polar orthorhombic (Pca21) HfO2 with Sr on 3.12% of the cation sites and Mo on 3.12% of the cation sites, stress-free, one quasi-random Hf30SrMoO64 cell, single domain, axis 1 the long one and 3 along the polarization as counted from fluorite / r2SCAN+rVV10 (remark: not checked against measurements) / elastic constant C11: 357 GPa / elastic constant C22: 394 GPa / elastic constant C33: 379 GPa / elastic constant C23: 129 GPa / elastic constant C13: 104 GPa / elastic constant C12: 138 GPa
HfSiO4 (I41/amd), Ti on Hf's site next to a vacancy of O, charge +2, atom: Ti with 7 O at 1.86 to 2.33 Å, part of the defect / r2SCAN ΔSCF (remark: such values missed their lab check, which had only other elements) / initial-state part of the Ti 2p shift (relative to Ti on Hf's site at charge 0): 0.53 eV
TiSi2 (Fddd), free-standing 1.24 nm thick (010) film, with a the shortest axis and c the longest, 18 atomic layers, both faces Si-terminated and cut 0.72 Å above the next Ti layer, with 4.9 Cl atoms/nm² adsorbed in an ordered layer on the top face, 300 K, current along [10-1] / r²SCAN (remark: not checked against measurements) / ballistic conductance per width: 5.65 G₀/nm / ballistic conductance per cross-sectional area: 0.355 ×10¹⁵ S/m² / ratio to the bulk's ballistic conductance per area: 0.609 / ratio to the bulk's conductivity (at the same constant relaxation time): 0.400 / ratio to the clean film's ballistic conductance (along the same crystal direction): 0.768
reaction SiH₃N(C(CH₃)(NCH₃))(CH₃)* → Me-amd* + SiH₃* on Ni/Si-terminated NiSi(010) (axes b < a < c), Me-amd: N,N'-dimethylacetamidinate / harmonic transition-state theory on r2SCAN+rVV10//rev-vdW-DF2 (remark: the same calculation in rev-vdW-DF2 missed its lab check on barriers; a pose with a barely broken bond is lower; it probably has a faster way to split) / log10 of the backward rate constant in s⁻¹ (300 °C, per site at unit coverages): 0.2
Hf–O bond cleavage in HfF₃-OHf(OH)₃ (a cluster model of HfO₂) by HF₂⁻ in aqueous solution, 3 extra explicit H2O, [etchant] = 1 M, incoming ligand coordinates to the metal first / PBE0-D3(BJ)/SMD//B3LYP-D4 (remark: this method missed its lab check; includes the metal's uptake of water; the metal may hold too few waters; forms with a further bridge, which can be much lower, were left out) / Gibbs energy of the reactant complex relative to the separated reactants (25 °C): -88.5 kJ/mol / Gibbs energy of the first transition state relative to the separated reactants (Hf-F forms and H transfer, 25 °C): -59.8 kJ/mol / Gibbs energy of the first intermediate relative to the separated reactants (with the bond whole and a new group other than water on the metal, 25 °C): -149.3 kJ/mol / Gibbs energy of the second transition state relative to the separated reactants (Hf-F forms and H transfer, 25 °C): -104.9 kJ/mol / Gibbs energy of the second intermediate relative to the separated reactants (with the bond whole and a new group other than water on the metal, 25 °C): -174.1 kJ/mol / Gibbs energy of the third transition state relative to the separated reactants (Hf-O breaks, 25 °C): -114.1 kJ/mol
dissociation of adsorbed CH₃CH(CH₃)OH into adsorbed CH₃CH(CH₃)O and H on Mo(110) at an EtCp precoverage of 2.3 nm⁻², lateral cell area: 1.75 nm² / RPBE//rev-vdW-DF2 (remark: the clean surface's cell may differ in width) / energy of the transition state less that on the clean surface, both relative to the gas: 0.80 eV
A-La₂O₃, bismuth substituting for lanthanum, charge +1, spin 1/2, about C3v symmetry, nucleus: La with 7 O at 2.37 to 2.77 Å, 4.67 Å from the atom with the most spin, mean of 3 alike / HSE06 (remark: this charge is never the stable one; the isotropic part lacks core polarization) / principal ¹³⁹La hyperfine value (smallest in size): 10.5 MHz / principal ¹³⁹La hyperfine value (middle in size): 10.5 MHz / principal ¹³⁹La hyperfine value (largest in size): 11.9 MHz
coherent, periodic (110) multilayer of perovskite-phase BaTiO₃ and BaZrO₃, 2 and 2 cation planes in turn, stress-free, space group Pma2, pseudocubic axes a ≤ b / LDA (remark: the same calculation in PBEsol on the r2SCAN+rVV10 structure missed its lab check) / optical permittivity along a: 5.53 / optical permittivity along b: 5.53 / optical permittivity along c: 5.17